DFT results

orthorhombic AsHfMgPt2Sb in Fdd2 by optB88-vdW => computed band gap 0.00 eV
Mg2Cd2S2TeSe in P4/mmm by DFT-r2SCAN => volume 22.1 Å³ per atom
W3MoS6Te2 in P-6m2, neutral Te vacancy, 36-atom cell by r²SCANh (remark: doubtful) => computed widest gap near the Fermi level 0.253 eV, computed gap between filled and empty levels 0.253 eV
tetragonal Ge2MnSc2 in P4/mbm, Cu_Mn, 1 in 6 by r²SCAN+rVV10 (remark: not the ground state) => density of states within about 0.4 eV of the Fermi level 0.526 states/eV per atom, spin polarisation near the Fermi level -11.75 %, net spin moment of the cell 18.18 μB, largest spin moment on one atom 3.875 μB